crystal  system  method  remark  result
pristine Cu(111)  reaction [C4H2S]H* + RuO4 → [C4H2S]ORuO2(OH)* at a full inhibitor layer of thiophene (bound by thiophene → C4H3S* + ½ H2; 4.7 per nm²), 1.48 nm² cell  rev-vdW-DF2//r2SCAN+rVV10  not checked against measurements  apparent barrier (transition state vs. separated reactants) -0.18 eV; reaction energy before product desorption, relative to the separated reactants -1.66 eV
amorphous Si₃N₄ film surface with NH₂ and NH site densities of 4.3 and 4.3 nm⁻², respectively  reaction N-H* + HfCl4 → N-HfCl3* + HCl at a full inhibitor layer of pinacolborane (bound by HBpin + H* → BC6H12O2* + H2; 1.7 per nm²), 1.16 nm² cell  r2SCAN+rVV10  an unconfirmed saddle; one patch of a glass that a learned potential made; the slab has a lower form  partial charge of the reacting H atom at the transition state from Bader analysis 0.42 e; partial charge of the reacting Hf atom at the transition state from Bader analysis 2.47 e; partial charge of the reacting Cl atom at the transition state from Bader analysis -0.56 e
bare Si₀.₅Ge₀.₅(100) slab whose surface dimers are buckled with p(2×2) periodicity  reaction SiCl4 → SiCl3* + Cl*, 1.22 nm² cell, gas at 10 Pa  transition-state theory on HSE06-D3(BJ)//r2SCAN+rVV10  r2SCAN+rVV10 missed its lab check on sticking probabilities; a lower path may exist; one random arrangement of the alloy; the product may have a lower form; the saddle covers only part of the step  log10(net TOF / s⁻¹) at 350 °C, without competing reactions 1.7; log10(net TOF / s⁻¹) at 450 °C, without competing reactions 1.6
bare TiN(100)  reaction ZrCp(NMe2)3 → Zr(C5H5)(NMe2)2* + NMe2* (ZrCp(NMe2)3 = (cyclopentadienyl)tris(dimethylamido)zirconium) at a full inhibitor layer of aniline (bound by aniline → C6H6N* + ½ H2; 4.5 per nm²), less one molecule per cell,, 1.78 nm² cell  r2SCAN+rVV10  -  partial charge of the reacting Ti atom at the transition state from Bader analysis 1.94 e; partial charge of the reacting Zr atom at the transition state from Bader analysis 2.19 e; partial charge of the reacting N atom at the transition state from Bader analysis -1.17 e
pristine Ru(0001)  reaction [C7H8N]* + Ru(tmm)(CO)3 → [C7H8N]Ru(tmm)(CO)2* + CO (Ru(tmm)(CO)3 = tricarbonyl(trimethylenemethane)ruthenium) at a full inhibitor layer of p-toluidine (bound by toluidine → C7H8N* + ½ H2; 1.9 per nm²), 1.57 nm² cell  rev-vdW-DF2//r2SCAN+rVV10  not checked against measurements  reaction energy before product desorption, relative to the separated reactants 0.53 eV; reaction energy to the fully separated products, referenced to the separated reactants 0.73 eV
bare cubic-phase TaN(100) with a distortion  HfCl4 adsorbed on a full inhibitor layer of acetic acid (bound by AcOH → C2H3O2* + ½ H2; 5.2 per nm²), 1.54 nm² cell  r2SCAN+rVV10  its electronic state is in doubt; the ideal slab's distortion is peculiar to this cell  d(Hf_mol···H_inh), shortest 3.22 angstrom; vertical distance of the precursor's Hf above the undisturbed layer's highest heavy atom 3.5 angstrom; Bader net charge of the adsorbate -0.16 e
amorphous SiO₂ with 4.1 OH per 100 Å² of surface  reaction O-[C3H9Si]* + Co(iPr-amd)2 → O-Co(iPr-amd)* + [C3H9Si]iPr-amd (Co(iPr-amd)2 = bis(N,N'-diisopropylacetamidinato)cobalt) at a full inhibitor layer of (dimethylamino)trimethylsilane (bound by SiMe3(NMe2) + H* → SiC3H9* + C2H7N; 2.8 per nm²), 1.45 nm² cell, gas at 10 Pa  transition-state theory on r2SCAN+rVV10  not checked against measurements; a higher saddle may lie on the way; from a constrained structure, not a true saddle; one patch of a glass that a learned potential made; the slab has a lower form; with estimated vibrations  log10 of the prefactor of the reaction from the adsorbed state in s⁻¹ at 250 °C 8.1; log10 of the rate constant from the adsorbed state in s⁻¹ at 250 °C -19.4
amorphous HfO₂ with 6.7 OH per 100 Å² of surface  reaction O-H* + Hf(NMe2)4 → O-Hf(NMe2)3* + HNMe2 (Hf(NMe2)4 = tetrakis(dimethylamido)hafnium) at a full inhibitor layer of butyl(dimethylamino)dimethylsilane (bound by SiMe2(nBu)(NMe2) + H* → SiC6H15* + C2H7N; 2.5 per nm²), less one molecule per cell,, 1.19 nm² cell  optB88-vdW//r2SCAN+rVV10  not checked against measurements; one patch of a glass that a learned potential made  apparent barrier (transition state vs. separated reactants) -0.77 eV; barrier height measured from the adsorbed state 0.06 eV; ΔE_TS, inhibited minus uninhibited surface, each at its best site 1.25 eV; reaction energy before product desorption, relative to the separated reactants -1.60 eV; reaction energy to the fully separated products, referenced to the separated reactants -1.35 eV